{"formula": "Ti2SnN", "sg": "P63/mmc", "case": "(10-10) surface", "xc": "r2SCAN", "ΔE_ads of undissociated H2O at the r²SCAN level [eV]": -0.81}
{"formula": "Hf4ZnN2", "sg": "#63", "case": "(130) facet", "xc": "r2SCAN", "ΔE_ads of undissociated H2O at the r²SCAN level [eV]": -0.99}
{"formula": "Ti3N4", "sg": "P-3m1", "case": "(0001) surface", "xc": "r2SCAN", "ΔE_ads of undissociated H2O at the r²SCAN level [eV]": -0.13}
{"formula": "Ni2Cu", "sg": "#59", "case": "(001) facet", "xc": "r2SCAN", "ΔE_ads of undissociated H2O at the r²SCAN level [eV]": -0.47}